Relaxed structures from a DFT study of the gas-phase ligand exchange ScCp2Cl + SiH3N(CH3)2 → Sc(N(CH3)2)Cp2 + SiH3Cl

They can include metastable forms and fragments. Learned potentials proposed many of the starting structures.

A free molecule (12 C, 16 H, 1 N and 1 Sc atoms, singlet), relaxed in ωB97X-D3(BJ):
30
pbc="F F F"
Sc -0.083 -0.125 -0.263
C 0.033 1.997 2.027
H -0.402 1.886 3.042
H 0.871 2.719 2.121
H -0.739 2.46 1.4
N 0.473 0.714 1.503
C 1.387 0.142 2.479
H 0.884 -0.078 3.444
H 1.848 -0.787 2.123
H 2.216 0.844 2.708
C -1.434 1.798 -1.007
H -2.152 2.241 -0.315
C -1.705 0.738 -1.915
H -2.661 0.228 -2.039
C -0.52 0.476 -2.641
H -0.394 -0.287 -3.41
C 0.489 1.347 -2.165
H 1.522 1.386 -2.516
C -0.081 2.176 -1.166
H 0.444 2.947 -0.603
C -0.709 -2.325 -1.253
H -1.355 -2.344 -2.13
C 0.703 -2.244 -1.26
H 1.34 -2.211 -2.145
C 1.147 -2.232 0.09
H 2.186 -2.19 0.418
C 0.007 -2.291 0.926
H 0.004 -2.278 2.015
C -1.142 -2.33 0.095
H -2.177 -2.375 0.437

The reactants' complex (12 C, 1 Cl, 19 H, 1 N, 1 Sc and 1 Si atoms, singlet), relaxed in ωB97X-D3(BJ):
35
pbc="F F F"
Sc -0.531 -0.188 0.54
C 0.493 -2.344 -0.217
H 0.954 -2.447 -1.197
C -0.856 -2.618 0.087
H -1.634 -2.891 -0.624
C -1.038 -2.413 1.478
H -1.978 -2.523 2.021
C 0.211 -2.044 2.032
H 0.406 -1.828 3.081
C 1.154 -1.967 0.984
H 2.208 -1.704 1.087
C 0.474 1.922 1.402
H 1.346 2.362 0.917
C -0.886 2.212 1.118
H -1.263 2.889 0.355
C -1.685 1.457 2.004
H -2.775 1.433 2.011
C -0.828 0.697 2.831
H -1.145 0.01 3.615
C 0.511 0.986 2.46
H 1.41 0.565 2.909
Cl -2.568 -0.046 -0.755
C 1.908 0.332 -1.519
H 2.331 0.814 -0.624
H 2.161 -0.734 -1.484
H 2.388 0.769 -2.412
N 0.442 0.527 -1.547
C 0.175 1.956 -1.85
H 0.518 2.212 -2.871
H -0.901 2.152 -1.777
H 0.712 2.603 -1.145
Si -0.325 -0.375 -2.908
H -0.728 -1.753 -2.596
H 0.765 -0.443 -3.929
H -1.425 0.422 -3.476
